Calculated properties

Calculations on LuH2Br (space group R-3m) with rVV10 yield a ΔEf of -1.15 eV/atom. With AM05, we obtain for Al2CNOSc (space group No. 166) (remark: doubtful: it includes the strain energy of another functional's geometry) a ΔEf of -1.63 eV/atom.